Formula & Symmetry & Case & Theory & Result \\
\hline
Ca$_2$AuBi & Fm$\bar{3}$m, cubic & -2.25% biaxial strain parallel to (001) & DFT-PBEsol & energy relative to the unstrained cell 9.188 meV/atom; mean in-plane stress, positive in tension -2.466 GPa \\
ordered ZnS$_{0.75}$Te$_{0.25}$ & R3m, rhombohedral & ε_[0001] = -4.5%, uniaxial & vdW-DF3-opt2 & energy relative to the unstrained cell 14.80 meV/atom; uniaxial stress, positive in tension -4.771 GPa \\
SnNb2O6 & C2/c & -4.5% biaxial strain in the (001) plane, other dimensions held & DFT-r2SCAN & energy relative to the unstrained cell 52.89 meV/atom; mean in-plane stress, positive in tension -15.95 GPa \\
ordered In$_{0.25}$Ga$_{0.25}$Al$_{0.5}$N & R$\bar{3}$m, rhombohedral & ε_[0001] = -1%, uniaxial & DFT-r2SCAN & energy relative to the unstrained cell 1.726 meV/atom; uniaxial stress, positive in tension -5.471 GPa \\
MgHgSn2P4 & I-4 & +0.8% uniaxial strain along [001] & DFT-r2SCAN & energy relative to the unstrained cell 0.264 meV/atom; uniaxial stress, positive in tension 0.423 GPa \\
B2 VRu & - & -1% biaxial strain parallel to (111) & PET-OMAD-S (machine-learned potential) & energy relative to the unstrained cell 3.364 meV/atom; mean in-plane stress, positive in tension -4.099 GPa \\
As$_2$In$_2$KORb & Cm & under +2.25% shear between [010] and [100] & r²SCAN+rVV10 & energy relative to the unstrained cell 0.876 meV/atom; shear stress 0.476 GPa \\
GaAl$_2$P$_2$As & P3m1, trigonal & +0.75% biaxial strain parallel to (0001) & DFT-PBEsol & energy relative to the unstrained cell 1.218 meV/atom; mean in-plane stress, positive in tension 1.308 GPa \\